DFT results

We ran r²SCAN on the (0 0 1) facet of Cu3Nb2O8 [P-1, no. 2] (slab thickness = 11.5 Å) (remark: not the ground state) and found that its maximum local spin moment is 0.681 μ_B. When Zn substituting for Ga in In3GaP2Sb2 [R3m] (1 in 4) is calculated with r²SCAN, the electronic DOS in a window of about ±0.4 eV centered on the Fermi energy is 0.120 states/eV per atom. We ran GGA-PBEsol on a (100)-oriented film of MgSnN2 (~9 Å slab cut parallel to {10-10} of the hexagonal parent structure, with Ge occupying the outermost Sn sites) and found that its electron affinity χ is 4.2 eV. When lead replacing molybdenum (Pb_Mo) (next to 8 Mo) in ordered W0.375Mo0.625 [Im-3m, no. 229] (sublattice concentration 1/20) is calculated with GGA-PBEsol, the electronic DOS in a window of about ±0.4 eV centered on the Fermi energy is 0.546 states/eV per atom.